Calculated properties

Task: estimate the HSE06 on r2SCAN geometries result for In-site-doped In2O3 (Ia-3) with [Re]/([Re] + [In]) = 3.12% (9.5×10²⁰ cm⁻³) (neutral dopant in a periodic supercell, site coordinated by 6 O, undoped r2SCAN lattice parameters, site symmetry -3, without SOC) (remark: this method missed its lab check).
Answer: computed bandgap shift of the undoped host with the same number of added electrons and a uniform compensating background -0.108 eV, absorption-edge blueshift for the pristine host with as many added electrons and a uniform compensating background 1.134 eV, m*_opt (undoped host + jellium, same electron concentration) 0.368 m_e and unscreened plasma frequency of the undoped host with the same number of electrons in a jellium background 1.89 eV

Q: What does LAK on r2SCAN geometries give for BAs:C (F-43m, N_C = 5.7×10²⁰ cm⁻³, 1.56% of As sites) (periodic dopants in the neutral charge state, lattice vectors of the r2SCAN-relaxed undoped host, spin-orbit effects omitted) (remark: the same calculation in HSE06 missed its lab check)?
A: The computed band-gap change ΔEg for jellium hole doping of the pure host to the same carrier concentration is 0.009 eV, the m*h,opt of the undoped host at matched carrier density with jellium compensation is 0.338 m_e and the unscreened plasma energy of the undoped host at the same hole concentration with a jellium background is 1.53 eV.

Task: estimate the TASK on r2SCAN geometries result for Ge (Fd-3m) with Cd on 3.12% of the Ge sites (1.4×10²¹ cm⁻³) (periodic array of neutral dopants, at the undoped r2SCAN lattice, no spin-orbit coupling, conduction band edge taken at L) (remark: the same calculation in HSE06 missed its lab check; the band edge that is followed isn't the host's outermost in this method).
Answer: computed band-gap change ΔEg for jellium hole doping of the pure host to the same carrier concentration 0.033 eV

Q: What does HSE06 on r2SCAN geometries give for V-doped ZnO (P63mc, 6.25% of Zn sites substituted, 2.6×10²¹ cm⁻³) (periodic dopants in the neutral charge state, lattice vectors of the r2SCAN-relaxed undoped host, spin-orbit effects omitted) (remark: this method missed its lab check)?
A: The computed bandgap shift of the undoped host with the same number of added electrons and a uniform compensating background is -0.273 eV, the absorption-edge blueshift for the pristine host with as many added electrons and a uniform compensating background is 1.819 eV, the m*_opt (undoped host + jellium, same electron concentration) is 0.531 m_e and the unscreened plasma frequency of the undoped host with the same number of electrons in a jellium background is 2.62 eV.

Task: estimate the HSE06 on r2SCAN geometries result for CdTe:N (F-43m, N_N = 9.0×10²⁰ cm⁻³, 6.25% of Te sites) (periodic impurity array (q = 0), undoped r2SCAN+rVV10 latt. params., w/o SOC) (remark: this method missed its lab check).
Answer: computed band-gap change ΔEg for jellium hole doping of the pure host to the same carrier concentration 0.003 eV, upward shift of the absorption onset energy (pristine host, same hole density, uniform neutralising background) 0.398 eV, m*h,opt of the undoped host at matched carrier density with jellium compensation 0.616 m_e and unscreened plasma energy of the undoped host at the same hole concentration with a jellium background 1.42 eV

Task: estimate the r²SCAN result for Sn-doped AlP (F-43m, 6.25% of Al sites substituted, 1.5×10²¹ cm⁻³) (periodic dopants in the neutral charge state, lattice vectors of the r2SCAN-relaxed undoped host, spin-orbit effects omitted) (remark: the same calculation in HSE06 missed its lab check).
Answer: computed bandgap shift of the undoped host with the same number of added electrons and a uniform compensating background -0.021 eV, m*_opt (undoped host + jellium, same electron concentration) 0.455 m_e and unscreened plasma frequency of the undoped host with the same number of electrons in a jellium background 2.15 eV

Task: estimate the TASK on r2SCAN geometries result for Zn-doped InAlP2 (P-4m2, 3.12% of Al sites substituted, 3.4×10²⁰ cm⁻³) (atomically ordered alloy, neutral dopants on a regular lattice, r2SCAN cell of the dopant-free crystal, SOC off) (remark: the same calculation in HSE06 missed its lab check; the band edge that is followed isn't the host's outermost in this method).
Answer: computed band-gap change ΔEg for jellium hole doping of the pure host to the same carrier concentration 0.016 eV

Task: estimate the HSE06 on r2SCAN geometries result for InSb:Mg (F-43m, N_Mg = 9.0×10²⁰ cm⁻³, 6.25% of In sites) (periodic impurity array (q = 0), undoped r2SCAN+rVV10 latt. params., w/o SOC) (remark: this method missed its lab check).
Answer: computed band-gap change ΔEg for jellium hole doping of the pure host to the same carrier concentration -0.018 eV, upward shift of the absorption onset energy (pristine host, same hole density, uniform neutralising background) 0.593 eV, m*h,opt of the undoped host at matched carrier density with jellium compensation 0.394 m_e and unscreened plasma energy of the undoped host at the same hole concentration with a jellium background 1.78 eV

Task: estimate the r²SCAN result for In-site-doped In2O3 (Ia-3) with [P]/([P] + [In]) = 3.12% (9.5×10²⁰ cm⁻³) (neutral dopant in a periodic supercell, site coordinated by 6 O, undoped r2SCAN lattice parameters, site symmetry 2, without SOC) (remark: the same calculation in HSE06 missed its lab check).
Answer: computed bandgap shift of the undoped host with the same number of added electrons and a uniform compensating background -0.042 eV, absorption-edge blueshift for the pristine host with as many added electrons and a uniform compensating background 1.684 eV, m*_opt (undoped host + jellium, same electron concentration) 0.462 m_e and unscreened plasma frequency of the undoped host with the same number of electrons in a jellium background 2.39 eV

Q: What does LAK on r2SCAN geometries give for Ge-doped BP (F-43m, 6.25% of B sites substituted, 2.7×10²¹ cm⁻³) (periodic dopants in the neutral charge state, lattice vectors of the r2SCAN-relaxed undoped host, spin-orbit effects omitted) (remark: the same calculation in HSE06 missed its lab check)?
A: The computed bandgap shift of the undoped host with the same number of added electrons and a uniform compensating background is -0.023 eV, the m*_opt (undoped host + jellium, same electron concentration) is 0.451 m_e and the unscreened plasma frequency of the undoped host with the same number of electrons in a jellium background is 2.86 eV.

Task: estimate the r²SCAN result for AlSb (F-43m) with Mg on 6.25% of the Al sites (1.1×10²¹ cm⁻³) (periodic array of neutral dopants, at the undoped r2SCAN+rVV10 lattice, no spin-orbit coupling) (remark: the same calculation in HSE06 missed its lab check).
Answer: computed band-gap change ΔEg for jellium hole doping of the pure host to the same carrier concentration 0.034 eV, m*h,opt of the undoped host at matched carrier density with jellium compensation 0.446 m_e and unscreened plasma energy of the undoped host at the same hole concentration with a jellium background 1.82 eV

Q: What does HSE06 on r2SCAN geometries give for ZnSe (F-43m) with P on 3.12% of the Se sites (6.9×10²⁰ cm⁻³) (periodic array of neutral dopants, at the undoped r2SCAN lattice, no spin-orbit coupling) (remark: this method missed its lab check)?
A: The computed band-gap change ΔEg for jellium hole doping of the pure host to the same carrier concentration is -0.003 eV, the upward shift of the absorption onset energy (pristine host, same hole density, uniform neutralising background) is 0.280 eV, the m*h,opt of the undoped host at matched carrier density with jellium compensation is 0.668 m_e and the unscreened plasma energy of the undoped host at the same hole concentration with a jellium background is 1.19 eV.

Task: estimate the LAK on r2SCAN geometries result for anatase TiO2 (I41/amd) doped with Cl on 3.12% of the O sites (1.8×10²¹ cm⁻³) (q = 0 dopants in a periodic supercell, undoped-host r2SCAN lattice parameters, site symmetry Cs, scalar-relativistic) (remark: the same calculation in HSE06 missed its lab check).
Answer: computed bandgap shift of the undoped host with the same number of added electrons and a uniform compensating background 0.086 eV, m*_opt (undoped host + jellium, same electron concentration) 1.14 m_e and unscreened plasma frequency of the undoped host with the same number of electrons in a jellium background 1.49 eV

Q: What does HSE06 on r2SCAN geometries give for Zn-doped InAlP2 (P-4m2, 6.25% of Al sites substituted, 6.8×10²⁰ cm⁻³) (atomically ordered alloy, neutral dopants on a regular lattice, r2SCAN cell of the dopant-free crystal, SOC off) (remark: this method missed its lab check)?
A: The computed band-gap change ΔEg for jellium hole doping of the pure host to the same carrier concentration is -0.005 eV, the m*h,opt of the undoped host at matched carrier density with jellium compensation is 0.621 m_e and the unscreened plasma energy of the undoped host at the same hole concentration with a jellium background is 1.23 eV.

Task: estimate the HSE06 on r2SCAN geometries result for MgZnO2(Pmc21):Ga_Mg 12.5%, 2.6×10²¹ cm⁻³ (atomically ordered alloy, neutral dopants on a regular lattice, r2SCAN cell of the dopant-free crystal, SOC off) (remark: this method missed its lab check).
Answer: computed bandgap shift of the undoped host with the same number of added electrons and a uniform compensating background -0.304 eV, absorption-edge blueshift for the pristine host with as many added electrons and a uniform compensating background 1.417 eV, m*_opt (undoped host + jellium, same electron concentration) 0.547 m_e and unscreened plasma frequency of the undoped host with the same number of electrons in a jellium background 2.58 eV

Q: What does TASK on r2SCAN geometries give for Cd-doped BAs (F-43m, 3.12% of B sites substituted, 1.1×10²¹ cm⁻³) (periodic dopants in the neutral charge state, lattice vectors of the r2SCAN-relaxed undoped host, spin-orbit effects omitted) (remark: the same calculation in HSE06 missed its lab check)?
A: The computed band-gap change ΔEg for jellium hole doping of the pure host to the same carrier concentration is 0.020 eV, the m*h,opt of the undoped host at matched carrier density with jellium compensation is 0.312 m_e and the unscreened plasma energy of the undoped host at the same hole concentration with a jellium background is 2.25 eV.

Task: estimate the LAK on r2SCAN geometries result for ZnSe:Br (F-43m, N_Br = 6.9×10²⁰ cm⁻³, 3.12% of Se sites) (periodic dopants in the neutral charge state, lattice vectors of the r2SCAN-relaxed undoped host, spin-orbit effects omitted) (remark: the same calculation in HSE06 missed its lab check).
Answer: computed bandgap shift of the undoped host with the same number of added electrons and a uniform compensating background -0.006 eV

Q: What does HSE06 on r2SCAN geometries give for AlP (F-43m) with Sn on 3.12% of the Al sites (7.6×10²⁰ cm⁻³) (periodic array of neutral dopants, at the undoped r2SCAN lattice, no spin-orbit coupling) (remark: this method missed its lab check)?
A: The computed bandgap shift of the undoped host with the same number of added electrons and a uniform compensating background is -0.039 eV, the m*_opt (undoped host + jellium, same electron concentration) is 0.403 m_e and the unscreened plasma frequency of the undoped host with the same number of electrons in a jellium background is 1.61 eV.

Q: What does r²SCAN give for InSb:Ge (F-43m, N_Ge = 4.5×10²⁰ cm⁻³, 3.12% of Sb sites) (periodic impurity array (q = 0), undoped r2SCAN+rVV10 latt. params., w/o SOC) (remark: the same calculation in HSE06 missed its lab check)?
A: The computed band-gap change ΔEg for jellium hole doping of the pure host to the same carrier concentration is 0.004 eV, the upward shift of the absorption onset energy (pristine host, same hole density, uniform neutralising background) is 0.407 eV, the m*h,opt of the undoped host at matched carrier density with jellium compensation is 0.377 m_e and the unscreened plasma energy of the undoped host at the same hole concentration with a jellium background is 1.28 eV.

Task: estimate the HSE06 on r2SCAN geometries result for InSb:Be (F-43m, N_Be = 4.5×10²⁰ cm⁻³, 3.12% of In sites) (periodic impurity array (q = 0), undoped r2SCAN+rVV10 latt. params., w/o SOC) (remark: this method missed its lab check).
Answer: computed band-gap change ΔEg for jellium hole doping of the pure host to the same carrier concentration -0.012 eV, upward shift of the absorption onset energy (pristine host, same hole density, uniform neutralising background) 0.392 eV, m*h,opt of the undoped host at matched carrier density with jellium compensation 0.369 m_e and unscreened plasma energy of the undoped host at the same hole concentration with a jellium background 1.30 eV

Q: What does r²SCAN give for Be-doped BAs (F-43m, 6.25% of B sites substituted, 2.3×10²¹ cm⁻³) (periodic dopants in the neutral charge state, lattice vectors of the r2SCAN-relaxed undoped host, spin-orbit effects omitted) (remark: the same calculation in HSE06 missed its lab check)?
A: The computed band-gap change ΔEg for jellium hole doping of the pure host to the same carrier concentration is 0.038 eV, the m*h,opt of the undoped host at matched carrier density with jellium compensation is 0.381 m_e and the unscreened plasma energy of the undoped host at the same hole concentration with a jellium background is 2.87 eV.

Q: What does LAK on r2SCAN+rVV10 geometries give for 2H-MoTe2 (P63/mmc) with V on 3.12% of the Mo sites (4.1×10²⁰ cm⁻³) (bulk layered crystal, periodic array of neutral dopants, at the undoped r2SCAN+rVV10 lattice, no spin-orbit coupling) (remark: the same calculation in HSE06 missed its lab check)?
A: The computed band-gap change ΔEg for jellium hole doping of the pure host to the same carrier concentration is 0.000 eV.

Q: What does TASK on r2SCAN geometries give for ZnO (space group P6_3mc) doped with 5.9×10²⁰ cm⁻³ of Mo replacing 1.39% of the Zn atoms (neutral dopants in a periodic supercell, lattice constants fixed at the undoped r2SCAN values, 3m site symmetry, without SOC) (remark: the same calculation in HSE06 missed its lab check)?
A: The computed bandgap shift of the undoped host with the same number of added electrons and a uniform compensating background is -0.061 eV, the absorption-edge blueshift for the pristine host with as many added electrons and a uniform compensating background is 1.230 eV, the m*_opt (undoped host + jellium, same electron concentration) is 0.458 m_e and the unscreened plasma frequency of the undoped host with the same number of electrons in a jellium background is 1.88 eV.

Task: estimate the r²SCAN result for GaP:Sn (F-43m, N_Sn = 3.9×10²⁰ cm⁻³, 1.56% of Ga sites) (periodic dopants in the neutral charge state, lattice vectors of the r2SCAN-relaxed undoped host, spin-orbit effects omitted) (remark: the same calculation in HSE06 missed its lab check).
Answer: computed bandgap shift of the undoped host with the same number of added electrons and a uniform compensating background -0.004 eV

Q: What does r²SCAN give for CdTe:Sb (F-43m, N_Sb = 9.0×10²⁰ cm⁻³, 6.25% of Te sites) (periodic impurity array (q = 0), undoped r2SCAN+rVV10 latt. params., w/o SOC) (remark: the same calculation in HSE06 missed its lab check)?
A: The computed band-gap change ΔEg for jellium hole doping of the pure host to the same carrier concentration is 0.028 eV, the upward shift of the absorption onset energy (pristine host, same hole density, uniform neutralising background) is 0.413 eV, the m*h,opt of the undoped host at matched carrier density with jellium compensation is 0.644 m_e and the unscreened plasma energy of the undoped host at the same hole concentration with a jellium background is 1.39 eV.

Q: What does LAK on r2SCAN geometries give for ZnTe (F-43m) with Sb on 3.12% of the Te sites (5.6×10²⁰ cm⁻³) (periodic array of neutral dopants, at the undoped r2SCAN+rVV10 lattice, no spin-orbit coupling) (remark: the same calculation in HSE06 missed its lab check)?
A: The computed band-gap change ΔEg for jellium hole doping of the pure host to the same carrier concentration is 0.003 eV, the upward shift of the absorption onset energy (pristine host, same hole density, uniform neutralising background) is 0.293 eV, the m*h,opt of the undoped host at matched carrier density with jellium compensation is 0.530 m_e and the unscreened plasma energy of the undoped host at the same hole concentration with a jellium background is 1.20 eV.

Q: What does LAK on r2SCAN+rVV10 geometries give for 2H-MoSe2 (space group P63/mmc) with P replacing 1% of the Se atoms (3.2×10²⁰ cm⁻³) (layered bulk, neutral dopants in a periodic supercell, undoped r2SCAN+rVV10 lattice parameters, without SOC) (remark: the same calculation in HSE06 missed its lab check)?
A: The computed band-gap change ΔEg for jellium hole doping of the pure host to the same carrier concentration is 0.001 eV, the m*h,opt of the undoped host at matched carrier density with jellium compensation is 0.945 m_e and the unscreened plasma energy of the undoped host at the same hole concentration with a jellium background is 0.686 eV.

Task: estimate the r²SCAN result for the P-4m2 phase of GaAlAs2 in which selenium substitutes for 6.25% of the arsenic atoms (1.4×10²¹ dopants per cm³) (atomically ordered alloy, neutral dopants on a regular lattice, r2SCAN cell of the dopant-free crystal, SOC off) (remark: the same calculation in HSE06 missed its lab check).
Answer: computed bandgap shift of the undoped host with the same number of added electrons and a uniform compensating background -0.006 eV

Task: estimate the r²SCAN result for Be-doped InAlP2 (P-4m2, 3.12% of In sites substituted, 3.4×10²⁰ cm⁻³) (atomically ordered alloy, neutral dopants on a regular lattice, r2SCAN cell of the dopant-free crystal, SOC off) (remark: the same calculation in HSE06 missed its lab check).
Answer: computed band-gap change ΔEg for jellium hole doping of the pure host to the same carrier concentration 0.014 eV, m*h,opt of the undoped host at matched carrier density with jellium compensation 0.590 m_e and unscreened plasma energy of the undoped host at the same hole concentration with a jellium background 0.892 eV

Q: What does r²SCAN give for InSb (F-43m) with Be on 1.56% of the In sites (2.3×10²⁰ cm⁻³) (periodic array of neutral dopants, at the undoped r2SCAN+rVV10 lattice, no spin-orbit coupling) (remark: the same calculation in HSE06 missed its lab check)?
A: The computed band-gap change ΔEg for jellium hole doping of the pure host to the same carrier concentration is 0.002 eV, the upward shift of the absorption onset energy (pristine host, same hole density, uniform neutralising background) is 0.259 eV, the m*h,opt of the undoped host at matched carrier density with jellium compensation is 0.365 m_e and the unscreened plasma energy of the undoped host at the same hole concentration with a jellium background is 0.922 eV.

Q: What does LAK on r2SCAN geometries give for MgZnO2 (Pmc21) with In on 3.12% of the Mg sites (6.6×10²⁰ cm⁻³) (ordered alloy, periodic array of neutral dopants, at the undoped r2SCAN lattice, no spin-orbit coupling) (remark: the same calculation in HSE06 missed its lab check)?
A: The computed bandgap shift of the undoped host with the same number of added electrons and a uniform compensating background is -0.004 eV, the absorption-edge blueshift for the pristine host with as many added electrons and a uniform compensating background is 0.742 eV, the m*_opt (undoped host + jellium, same electron concentration) is 0.440 m_e and the unscreened plasma frequency of the undoped host with the same number of electrons in a jellium background is 1.44 eV.

Q: What does r²SCAN give for AlP (F-43m) with Zn on 6.25% of the Al sites (1.5×10²¹ cm⁻³) (periodic array of neutral dopants, at the undoped r2SCAN lattice, no spin-orbit coupling) (remark: the same calculation in HSE06 missed its lab check)?
A: The computed band-gap change ΔEg for jellium hole doping of the pure host to the same carrier concentration is 0.053 eV, the m*h,opt of the undoped host at matched carrier density with jellium compensation is 0.672 m_e and the unscreened plasma energy of the undoped host at the same hole concentration with a jellium background is 1.77 eV.